First-principles data

Q: What does HSE06 give for hcp Ir [P6_3/mmc, no. 194] (remark: doubtful: it includes the strain energy of another functional's geometry)?
A: The energy relative to the face-centred cubic (fcc) structure is 118.7 meV/atom.

Q: What does MACE-MPA-0 (machine-learned potential) give for Pd [R-3m, no. 166]?
A: The energy relative to the face-centred cubic (fcc) structure is 12.15 meV/atom.

Task: estimate the GFN1-xTB (tight binding) result for bcc Cu.
Answer: energy relative to the face-centred cubic (fcc) structure 20.75 meV/atom

Task: estimate the RPA@r²SCAN result for Pt [R-3m, no. 166].
Answer: energy relative to the face-centred cubic (fcc) structure 92.47 meV/atom

Task: estimate the RPA@r²SCAN result for body-centered cubic Au.
Answer: energy relative to the face-centred cubic (fcc) structure 28.42 meV/atom

Q: What does MEAM (force field) give for Rh [P6_3/mmc, no. 194]?
A: The energy relative to the face-centred cubic (fcc) structure is 16.63 meV/atom.

Task: estimate the PET-MAD-S 1.6 (machine-learned potential) result for hcp Al.
Answer: energy relative to the face-centred cubic (fcc) structure 48.13 meV/atom

Q: What does HSE06 give for Pb [Im-3m, no. 229] (remark: doubtful: it includes the strain energy of another functional's geometry)?
A: The energy relative to the face-centred cubic (fcc) structure is 59.30 meV/atom.